At the PBEsol level, palmierite-type strontium orthovanadate (+3% biaxial strain in the (10-10) plane, other dimensions held) shows a lowest zone-center optical phonon frequency (negative if imaginary) of -86.52 cm⁻¹, an average electronic part of the relative permittivity of 3.791 and a static refractive index n(0) averaged over directions of 1.947.
At the PET-OMAD-S (machine-learned potential) level, Ge3Sn3S2Se4 (P-3m1) shows a lowest zone-center optical phonon frequency (negative if imaginary) of -80.57 cm⁻¹.